Computed values

compound; space group; case; theory; remark; hole conductivity effective mass (directional harmonic mean) [m₀]
monoclinic InLaRb2O4; P2/m, no. 10; -; DFT-LDA; -; 1.458
monoclinic FeRuP4; P2/m, no. 10; -; r2SCAN+rVV10; doubtful; 0.632
trigonal PbSrK2Si2O7; P3, no. 143; -; vdW-DF3-opt1; doubtful; 7.928
cubic BaSnF6 (barium hexafluorostannate); Fm-3m, no. 225; +0.8% biaxial strain in the (111) plane; DFT-LDA; doubtful; 9.231